Simulation summary

## KSrHfBiO6 (P4/nmm)
PBEsol results
density ρ: 7.147 g/cm3
avg. NN distance r_NN: 2.218 Å
a-axis lattice constant: 5.868 Å
c-axis lattice parameter: 8.236 Å

## Zr2TiSiO8 (Cmm2)
PBEsol results
density ρ: 4.935 g/cm3
avg. NN distance r_NN: 1.894 Å
a-axis lattice constant: 6.496 Å
lattice parameter b: 6.558 Å
c-axis lattice parameter: 6.104 Å
average Zr-site bond length (6 nearest neighbors): 2.085 Å

## Al2GaP2As (P3m1)
PBEsol results
density ρ: 3.408 g/cm3
avg. NN distance r_NN: 2.378 Å
a-axis lattice constant: 3.912 Å
c-axis lattice parameter: 9.581 Å
average Al-site bond length (4 nearest neighbors): 2.391 Å

## Mg2TlCd (F-43m)
r²SCAN results
density ρ: 6.462 g/cm3
avg. NN distance r_NN: 3.124 Å
a-axis lattice constant: 7.215 Å
average Cd-site bond length (8 nearest neighbors): 3.124 Å